Compound; System; Theory; Remark; Ground-state q_Bader(N) [e]; Final-state Bader charge of N, including the core-hole charge [e]; Screening electrons gained by the adsorbate with the core hole (Bader count, which overstates charge transfer)
Ru(0001)-(2×2) with 0.25 ML of O in hcp sites; "N atom (in FN; bonded to F, and to 3 Ru of the surface) of reacted NF3 (split into FN (on Ru) and 2 × F (on Ru)), adsorbate coverage of 0.99 per nm²"; r2SCAN on r2SCAN+rVV10 geometries; other products may be lower; -0.33; -0.47; 1.02